First-principles data

## diamond (carbon), (B_C + B_C) complex, charge -1, spin 1/2, about D3d symmetry, nucleus: C with 4 C at 1.54 Å, 4.25 Å from the atom with the most spin, mean of 6 alike
HSE results
smallest-magnitude principal value of the ¹³C hyperfine tensor: 0.42 MHz
middle principal component of the carbon-13 HFC tensor (ordered by magnitude): 0.46 MHz
principal ¹³C hyperfine coupling constant of largest magnitude: 1.61 MHz
core-polarization correction to the ¹³C Fermi-contact hyperfine coupling: -0.32 MHz